DFT results

| Formula | Symmetry | System | Theory | Remark | Result |
|---|---|---|---|---|---|
| a (101) superlattice of rutile TiO2 and HfO2 | - | 1 and 3 cation planes in turn, stress-free, space group Pc, the ideal rutile cell's axes, single domain at 0 K and fixed strain | PBEsol | the same calculation in r2SCAN+rVV10 missed its lab check; the cell is polar, so this may be a frozen ferroelectric's response; undoped rutile TiO2 comes out much too soft | out-of-plane dielectric constant between fields of ±1 MV/cm 36.0; induced polarization P_ind (1 MV/cm, E ⊥ layers) 3.10 μC/cm²; W_st (1 MV/cm, E ⊥ layers) 1.55 J/cm³ |
| clean Ir(111) | - | ordered monolayer of the phosphonic acid C18H39O3P (R-PO(OH)2 → RPO3* + H2, R = octadecyl), molecules packed at 5.24 per nm², 1 to a cell | rev-vdW-DF2 | not checked against measurements; a thicker slab probably binds a little more strongly | per-molecule reaction energy ΔE_r (from the uncoated surface and gaseous reactant, ΔE_r < 0 favorable) -2.27 eV; monolayer formation energy per unit area from the uncoated surface and the gas (negative if favourable) -11.9 eV/nm² |
| HfSiO4 | I41/amd | interstitial Br, in the lowest form on its migration path | PBEsol | a rival form or path lies close; not checked against measurements | relaxation volume at charge +1, Fermi level at the top of the valence band 14.0 Å³; relaxation volume (charge state +1, electron reservoir at the CBM) 17.7 Å³ |
| bare a-InGaZnO4 | - | etch step COF2(g) → COF (on 1 Ga and 1 O) + F (on 2 Zn), with the surface's O-Ga and In-O formed (COF2 breaking its C-F bond), supercell cross-section 1.16 nm² | rev-vdW-DF2//r2SCAN+rVV10 | not checked against measurements; one patch of a glass that a learned potential made | product energy relative to the separated reactants -1.51 eV |
| (10-10)-oriented AlN whose outermost Al atoms each carry one NH2 and whose outermost N atoms each carry one H | - | C atom (bonded to 3 H and N; one of 8 alike) of intact adsorbed Hf(NMe2)4, θ = 1.08 nm⁻² | r2SCAN+rVV10 | - | shortest C–H bond length 1.09 Å; largest bonded C–H distance 1.10 Å; r(C-N) 1.45 Å; vertical position with respect to the top non-H surface atom prior to adsorption 3.4 Å |
| beta-gallium(III) oxide | - | N on the O site (NO), charge state -1, on the threefold O site next to two tetrahedrally coordinated Ga atoms | HSE06 (partly with r2SCAN force constants) + T-matrix | not checked against measurements; the defect's scattering is probably a little low; a charged defect's resonance can depend on the cell's size | lowest resonance frequency in phonon scattering from the phase shifts, including broad resonances 5.7 THz |
| the reaction Al(C2H5)Cl2* → AlCl2* + C2H5* on Al-terminated NiAl(100) | - | - | optB88-vdW//rev-vdW-DF2 | this method puts whole depositions too far uphill | reaction energy E_rxn, non-interacting separate adsorbates 0.09 eV |
| amorphous Ga-Zn oxide (Ga:Zn = 2:1) | - | O atom (bonded to 2 Ga and 2 Zn; 3.57 Å from the defect) at an O vacancy (charge +2; the missing O was bonded to 2 Ga and 2 Zn; nearest metals Ga at 2.1 Å, Ga at 2.3 Å, Zn at 2.4 Å, Zn at 2.7 Å and Ga at 3.6 Å) | HSE06 on r2SCAN geometries | such values missed their lab check; a learned potential made the glass | ¹⁷O quadrupolar coupling constant C_Q -2.82 MHz |
| a rearranged form of amorphous Si3N4 with F and NH, after adsorbing 6.9 HF per nm² | - | 1.16 nm² cell | r2SCAN+rVV10 | a rebuilt layer, which a real surface needn't reach; one patch of a glass that a learned potential made | mean Bader charge before the modification, lifted surface N bonded to 3 H of the added atoms -2.39 e; mean q_Bader(N) after modification, lifted surface N bonded to 3 added H atoms -1.08 e |
| gas-phase ion-pair formation e⁻ + HNMe2 → NMe2⁺ (rearranged) + H⁻ + e⁻ | - | parent molecule: dimethylamine | ωB97M-V//ωB97X-D3(BJ) | not checked against measurements | thermochemical threshold at 0 K 8.92 eV |
| •N≡Ga3 dangling bond with an added F, near the interface of Si3N4 on polar-face GaN | - | N-face GaN(000-1)/Si3N4, interface no. 2, 1.0 Å on the GaN side | HSE06 | one site in one model; the site was built around H, so may be tight; a lower structure may be missing; the passivant doesn't stay bonded at the defect; the defect moves or rebonds away from this site; its depth differs with its charge; not checked against measurements | energy change upon passivation, with atoms supplied by or released as F2 molecules and the Fermi energy at the center of the GaN bandgap (negative when exothermic) -1.62 eV; reaction energy of passivation by HF with 1/2 H2 released (negative if exothermic), E_F at mid-gap of GaN 1.28 eV |
| carbon (C) | Fd-3m | complex of a substitutional N atom and a substitutional Al atom (NC–AlC), charge +1, spin 1/2, about Cs symmetry, nucleus: Al with 1 N at 1.76 Å and 3 C at 1.76 to 1.80 Å, part of the defect, 1.79 Å from the atom with the most spin | r2SCAN on HSE06 geometries | probably depends on the cell's size | aluminum-27 nuclear quadrupole coupling eQV_zz/h -15.1 MHz; Voronoi spin population of the atom 0.040 electrons |
| otherwise H-covered Si(001)-2×1 | - | reaction I* + H* → HI(g) (recombinative desorption) at the two atoms of one dimer (Si-I and Ge-H), 2.36 nm² cell | r2SCAN+rVV10 | - | zero-point correction to ΔE_rxn, to the separated products -0.09 eV |
| clean MgO(100) surface with an adsorbed Fe_5 cluster | - | most stable structure located, not reacted with the substrate | r2SCAN+rVV10 | this method missed its lab check; a larger cell may hold a lower, longer shape | E_(N−1) + E_1 − E_N (adsorbed clusters and isolated adatom) 2.13 eV |
| a-In-Zn-O (cation ratio In:Zn = 1:2) | - | O atom (bonded to 1 In and 3 Zn; 3.38 Å from the defect) at interstitial H (charge +1; as a hydroxyl; nearest metals Zn at 2.3 Å, Zn at 2.4 Å, Zn at 2.5 Å, In at 2.6 Å and Zn at 2.7 Å) | HSE06 on r2SCAN geometries | such values missed their lab check; a learned potential made the glass; includes a lasting rearrangement of the glass | ¹⁷O quadrupolar coupling constant C_Q 2.54 MHz |
| a-InGaZnO (In:Ga:Zn = 2:3:1) | - | O atom (bonded to 1 In and 2 Ga; 3.29 Å from the defect) at interstitial H (charge -1; as a hydroxyl; nearest metals Ga at 2.4 Å, Ga at 2.8 Å, Zn at 2.8 Å, In at 2.9 Å and In at 3.1 Å) | LAK on r2SCAN geometries | such values missed their lab check; a learned potential made the glass; it may ionize in a larger cell; metals trap two of the electrons, and in HSE06 such forms are almost never as stable as charge +1; includes a lasting rearrangement of the glass | ¹⁷O quadrupolar coupling constant C_Q 4.46 MHz |
| zero-bias MIM junction of FE HfO2(001) (Pca2_1) with Mo(110) on both sides | - | 8 cation planes thick, bcc Mo strained to fit the film, abrupt single-domain model, polarization counted from cubic fluorite, with 1 O added for each outermost cation at its top interface, polarized toward the top interface | PBEsol on r2SCAN+rVV10 geometries | not checked against measurements; an energy is sensitive to the k-mesh; includes any change in the interface's reconstruction | uncorrected oxygen incorporation energy at the stoichiometric interface with respect to O2 at 0 K -4.02 eV per O added |
| a free-standing (010) film of 6 cation layers cut from non-polar orthorhombic (Pbcn) ZrO2 | - | indexed on a 5.0 × 5.6 × 5.2 Å cell, bare | one-shot HSE06 on r2SCAN+rVV10 orbitals and geometries | this method missed its lab check; the Pbcn crystal isn't quite a minimum; it may have no barrier to the lower form; only metastable; the k-mesh can miss a band edge | depth of the bulk valence band maximum below the average of the two surface vacuum levels 5.91 eV |
| second transition state in the aqueous cleavage of the Si-O bond of Si(NH2)2(OH)-OSiH3 (a cluster model of silicon oxynitride) by HO2⁻ (keeping its O-O bond) | - | 3 further explicit waters, etchant at 1 mol/L, associative path; at this point: H transfer | ωB97M-V/SMD//B3LYP-D4 | - | Si-O WBO (bond to leaving group) 0.54; partial charge on the central Si from IAO population analysis 1.78 e; IAO charge on the leaving O -1.05 e |
| substitutional Ga replacing one N atom in the outermost plane of the N-terminated ε-TaN(10-11) surface | - | gallium relaxes away from the ideal site | RPBE on rescaled rev-vdW-DF2 geometries | the same calculation in rev-vdW-DF2 missed its lab check on pure metals; metastable, as the impurity lies lower away from the site | E_sub(Ga_N) with μ_Ga = E(GaH3, g) − 3/2 E(H2) and μ_N = E(NH3, g) − 3/2 E(H2) 0.25 eV; ΔE_seg (this site minus the equivalent site at 4.8 Å depth) -5.13 eV |
| quartz (silicon dioxide) | P3221 | complex of Hf on the Si site and Hf on the Si site (HfSi–HfSi), charge -1, spin 1/2, about C1 symmetry, nucleus: Si with 4 O at 1.58 to 1.63 Å, 5.15 Å from the atom with the most spin | r2SCAN on HSE06 geometries | the isotropic part lacks core polarization | ²⁹Si isotropic hyperfine coupling constant -12.6 MHz; ²⁹Si anisotropic hyperfine parameter b (with A∥ = a + 2b) -0.84 MHz |
| amorphous In-Ga oxide (In:Ga = 1:1) | - | O atom (bonded to 1 In and 2 Ga at 1.86 to 2.17 Å), defect-free, quenched sample 8 | r2SCAN | such values missed their lab check; a learned potential made the glass | ¹⁷O quadrupolar coupling constant C_Q 5.02 MHz; EFG asymmetry parameter η 0.56 |
| splitting of surface-bound HCOOH into surface-bound HCOO and H on the molybdenum (321) surface already carrying 2.4 cyclopentadienyl ligands per square nanometer | - | cell cross-section 1.67 nm^2 | r2SCAN+rVV10//rev-vdW-DF2 | not checked against measurements; the layer has a lower arrangement that the search missed | reaction energy E_rxn, non-interacting separate adsorbates -1.43 eV |
| S(O)2(OH)(OOH) + SiH(OH)2(SiH3) → H2SO4 + SiH(OH)2(OSiH3) (in water) | - | undissociated solutes at 1 mol L⁻¹ in pure water, no explicit solvent molecules | ωB97M-V/SMD//B3LYP-D4 | checked against only a few measurements | free-energy change ΔG from reactants to products at 25 °C -571.4 kJ/mol; electronic reaction energy ΔE -579.2 kJ/mol |
| 4H-SiC | P63mc | Hg on Si's site, 4H polytype, charge 0, spin 1, on the hexagonal site of Si, about Cs symmetry, nucleus: Si with 4 C at 1.86 to 1.89 Å, 3.8 Å from the atom with the most spin, mean of 2 alike | PBEsol on HSE06 geometries | - | Voronoi spin population of the atom 0.016 electrons |
| RuTi | Pm-3m | Zr diffusion via vacancies, starting from Zr_Ru + V_Ru, lowest-energy pair with Zr moved to the Ti site | r2SCAN | not checked against measurements; a structure wasn't relaxed in its final electronic state; an upper bound; activation energies built on it missed their lab check | migration energy for three-dimensional diffusion 4.71 eV |
| Ti2CN | I41/amd | Sn on the Ti site (SnTi), chemically ordered alloy | r2SCAN | not checked against measurements | solution energy of Sn relative to bulk Sn and bulk Ti 6.46 eV |
| a-Ga-Zn-O (cation ratio Ga:Zn = 1:5) | - | Zn atom (bonded to 3 O and 1 H; to 4 O without the defect; 1.67 Å from the defect) at interstitial H (charge -1; as H on metal; nearest metals Zn at 1.6 Å, Zn at 1.7 Å, Zn at 2.8 Å, Zn at 3.1 Å and Zn at 3.2 Å) | HSE06 on r2SCAN geometries | such values missed their lab check; a learned potential made the glass; usually not the lowest form at this charge; includes a lasting rearrangement of the glass | C_Q(⁶⁷Zn) 25.2 MHz |
| silicon carbodiimide nitride (Si2CN4) | Aea2 | Cr on the Si site (CrSi) | HSE06 | this method missed its lab check on levels | E_ZPL (electron capture, initial charge 0) 3.18 eV; lattice reorganization energy λ (e⁻ capture, initial q = 0) 1.20 eV; ⟨ħω⟩ (e⁻ capture, initial q = 0) 104 meV; classical NMP barrier (e⁻ capture, initial charge state 0) 0.81 eV; peak photon energy emitted if electron capture by the 0 charge state is radiative 1.98 eV; emission bandwidth at room temperature for electron capture by a center of charge 0 0.85 eV |
| SnO2 in the amorphous state | - | one Kr atom, site of lowest insertion energy in one supercell, nearest atom of the unperturbed glass 2 Å from its center, tightest contact Kr–O 2.74 Å | rev-vdW-DF2 on r2SCAN+rVV10 geometries | not checked against measurements; a learned potential made the glass; bonds of the glass change | E_sol (vs. free gas, < 0 if bound) 2.59 eV |
| the reaction NiCl2* → NiCl* + Cl* on Ni/Si-terminated NiSi(010) (axes b < a < c) | - | - | r2SCAN+rVV10//rev-vdW-DF2 | the same calculation in rev-vdW-DF2 missed its lab check; the saddle has no imaginary mode on a rigid slab; it probably has a faster way to split | activation energy from the adsorbed reactant 0.05 eV; saddle-point energy with respect to the gaseous reactant -3.67 eV |
| interstitial oxygen impurity just beneath the (10-11) face of ruthenium | - | weakest-bound O at 10.6 atoms/nm² (7/cell), most stable subsurface site at depth ≤ 2.15 Å, others still adsorbed | BEEF-vdW on rescaled rev-vdW-DF2 geometries | the same calculation in rev-vdW-DF2 missed its lab check on pure metals; a host atom moved far off its site | ΔE relative to on-surface O 2.10 eV |